First-principles data

[PET-OMAD-S (machine-learned potential)] W2GePt3 in Cm: bulk modulus = 270 GPa
[SevenNet-0 (machine-learned potential)] Pb2SnMgTe4 in R-3m: bulk modulus = 40 GPa
[PET-MAD-S 1.6 (machine-learned potential)] Y3CuAg2Ga3 in P-62m: bulk modulus = 80 GPa
[DFT (LDA)] CaCd in Pnma: bulk modulus = 36 GPa
[PET-MAD-S 1.6 (machine-learned potential)] Mg5Se4Te in R3m: bulk modulus = 45 GPa
[MACE-MPA-0 (machine-learned potential)] Ni4Cu3Zn in I4/mmm: bulk modulus = 154 GPa
[PET-OMat-S (machine-learned potential)] FeAg2CuO4 in P2/m (remark: doubtful: it relaxed to a cell whose proportions differ from the given one's by over 8%): bulk modulus = 122 GPa
[PET-OMat-S (machine-learned potential)] EuAuP in I-4m2: bulk modulus = 69 GPa
[DFT (PBEsol)] ordered Cs0.5K2.5As in P3m1: bulk modulus = 14 GPa
[EAM (force field)] TaAg5 in P-62m: bulk modulus = 99 GPa
[DFT (PBEsol)] Sc4RhCu3 in P4/mmm: bulk modulus = 109 GPa
[MACE-MPA-0 (machine-learned potential)] Cd2Zn3SSe4 in R3m: bulk modulus = 51 GPa